Computed values

half-Heusler TiIrSb (F-43m), under uniaxial strain of +2.4% in the [110] direction, other dimensions fixed by DFT-r2SCAN => mean distance to the nearest neighbour 2.662 Å, shortest distance from Ti to its first shell of neighbours 2.657 Å, longest distance from Ti to its first shell of neighbours 2.703 Å
MgCdSSe (P3m1) by PET-OMAD-S (machine-learned potential) => volume 25 Å³/atom
CuNCO (Cmcm) by HLE17 => mean electron mass 0.75 m_e
Li5NCl2 (R-3m) by DFT-r2SCAN => mean lattice thermal conductivity at 300 K 2.381 W/(m K), lattice thermal conductivity across the c axis at 300 K 2.739 W/(m K), lattice thermal conductivity along the c axis at 300 K 1.666 W/(m K), mean lattice thermal conductivity at 300 K with a single isotope of each element 2.407 W/(m K)
KLaSTe (R3m) by WC => volume 33 Å³/atom
Ag<sub>2</sub>GeSSe<sub>2</sub> (Imm2) by DFT-PBEsol => lowest optical phonon at the zone centre (negative if imaginary) 22.48 cm⁻¹
Sr<sub>2</sub>Ge (Fm-3m) by PET-OMat-S (machine-learned potential) => energy of formation -0.5 eV/atom
In<sub>3</sub>BP<sub>4</sub> (Amm2) by SG4 => elastic Debye temperature 302.5 K
LuCoC2 (Amm2) by N12 => density of states within about 0.4 eV of the Fermi level 0.397 states/eV per atom
Lu2Sn2O7 (Fd-3m) by DFT-PBEsol => lowest optical phonon at the zone centre (negative if imaginary) 55.04 cm⁻¹, mean electronic relative permittivity 4.499, long-wavelength refractive index (mean over directions) 2.121, birefringence (extraordinary less ordinary index) 0.000
InNbO<sub>4</sub> (I4<sub>1</sub>md) by DFT-PBEsol => lowest optical phonon at the zone centre (negative if imaginary) 42.88 cm⁻¹
Ca4TeSeF4 (Cmmm) by DFT-r2SCAN => density 3.966 g/cm³, mean distance to the nearest neighbour 2.517 Å, lattice constant a 5.482 Å, lattice constant b 12.34 Å, lattice constant c 5.480 Å, mean distance from Te to its 20 nearest neighbours 3.544 Å